Computed values

At the HSE06 level, TaSeF3 (Imm2, No. 44) shows a calculated VBM–CBM gap of 3.10 eV.